DFT results

## SrZnCo(PO4)2 in P-1
r2SCAN+U results
nearest neighbours (P–O): 1.51 Å
nearest neighbours (Zn–O): 1.93 Å
nearest neighbours (Co–O): 2.02 Å
nearest neighbours (Sr–O): 2.53 Å

## Ba2PtNpO6 in C2/m
r2SCAN+U results
sizes of spin moments (with spin-orbit coupling, Np): 0.94 μB

## Sr5Ge2Te2 in Cmce
r2SCAN+rVV10 results
electron mass (along c): 0.60 m_e
electron mass (along b): 0.66 m_e
electron mass (along a): 1.2 m_e

## Sc2Ga2Sn in P4/mbm
r²SCAN results
states at the Fermi level per eV per atom of its element (Sc 3d): 0.59
states at the Fermi level per eV per atom of its element (Ga 4s): 0.015
states at the Fermi level per eV per atom of its element (Ga 4p): 0.13
states at the Fermi level per eV per atom of its element (Sn 5s): 0.039
states at the Fermi level per eV per atom of its element (Sn 5p): 0.12